DFT results

| Compound | System | Theory | Remark | Polymorph energy of the bulk from which the slab was cut, measured from the monoclinic (P21/c) bulk [meV per cation] |
|---|---|---|---|---|
| T-phase (P42/nmc) ZrO$_{2}$ (110) film with 6 layers of metal ions and vacuum on both sides | (a, b, c) = (3.6, 3.6, 5.2) Å for indexing, 2:1 F-for-O exchange on both faces, 2 O replaced per face per 26 Å² cell | LDA on r2SCAN+rVV10 geometries | not checked against measurements | 54.7 |
| Pbcn Hf$_{0.5}$Zr$_{0.5}$O$_{2}$ (100) slab in vacuum (2 cation layers) | pristine surface, alternating planes of hafnium and zirconium, indexed using lattice parameters 4.9, 5.7 and 5.2 Å | one-shot HSE06 on r2SCAN+rVV10 orbitals and geometries | not checked against measurements | 82.2 |
| T-phase (P42/nmc) HfO$_{2}$ (001) film with 6 layers of metal ions and vacuum on both sides | Miller indices referred to a 3.6 × 3.6 × 5.2 Å cell, 1 H$_{2}$O adsorbed per 25 Å² surface cell on each side | one-shot HSE06 on r2SCAN+rVV10 orbitals and geometries | not checked against measurements | 155.5 |